Within HISS, delta-Al$_3$Ni$_2$ (uniaxial [11$\bar{2}$0] strain of -3%) is found to have a minimum optical phonon frequency ω$_{min}$ at the Γ point (imaginary modes negative) of 212.2 1/cm.
Within PBEsol, Mg2C3 (C2/m) is found to have an isotropic shear modulus μ (Hill approximation) of 66.15 GPa, a Hill Young's modulus E$_H$ of 166.5 GPa, a ν$_{VRH}$ of 0.259, a polycrystalline longitudinal sound velocity of 8.824 km s⁻¹ and a shear sound speed (polycrystalline) of 5.035 km s⁻¹.
AuCa2N (R-3m, #166) (at the lattice parameters of Ba2AuN) was studied in HSE06, where its average distance from each atom to its closest neighbor equals 2.897 Å and its ⟨d⟩ from the Ca site to its 3 NNs equals 2.657 Å.
rhombohedral As$_3$GaIn$_6$P$_4$ (R3m) was studied in SevenNet-l3i5 (machine-learned potential), where its heat of formation equals -0.2 eV atom⁻¹.
tetragonal Fe$_2$RhTa (I4/mmm) was studied in LDA (remark: doubtful: it includes the strain energy of another functional's geometry), where its heat of formation equals -0.1 eV atom⁻¹.
monoclinic ordered Mg$_{0.5}$Cd$_{0.5}$Ge$_2$ (P2/m) was studied in HSEsol+SOC, where its electronic density of states near the Fermi level (within about 0.4 eV) equals 0.209 states/eV per atom and its ΔH$_{mix}$ relative to MgGe$_2$ (R$\bar{3}$m) and CdGe$_2$ (R$\bar{3}$m) equals 7.585 meV per atom.
rhombohedral CaMgO$_2$ (R$\bar{3}$m) was studied in PBEsol, where its ε(0) equals 14.
Within r2SCAN, HfO2 (Pbcn) is found to have a computed band gap E$_g$ of 5.3 eV. Experiment gives HfO2 (amorphous) a band gap of 5.7 eV (electron energy loss spectroscopy).